{"compound": "amorphous In-Ga-Zn oxide (In:Ga:Zn = 1:4:1)", "system": "Ga atom (neighbours O at 1.88, 1.90 and 1.90 Å; nearest metal Ga at 2.66 Å; 1.44 Å from the defect) at an O vacancy with one H 3.0 Å away (charge 0; as a hydroxyl; the missing O was bonded to 1 In and 2 Ga; the metals nearest to the vacant site are Ga at 1.4 Å, In at 1.7 Å, Ga at 1.7 Å, Ga at 3.3 Å and Ga at 3.4 Å)", "method": "r2SCAN", "remark": "not checked against measurements; a learned potential made the glass; it may ionize in a larger cell; this method's Ga and In couplings were 30 to 70% too small in two measured radicals; the isotropic part lacks core polarization", "isotropic hyperfine coupling a_iso of gallium-69 [MHz]": -182, "principal value of A(⁶⁹Ga) with the smallest magnitude [MHz]": -145, "⁶⁹Ga hyperfine coupling A_yy (intermediate-magnitude principal value) [MHz]": -199, "⁶⁹Ga HFC tensor principal value of greatest magnitude [MHz]": -204}